DFT results

Within DFT (LDA), rhombohedral Ir9CeLa2 (R3m, no. 160) is found to have an energy of mixing from LaIr3 and CeIr3 in the R-3m structure of 2.419 meV/atom.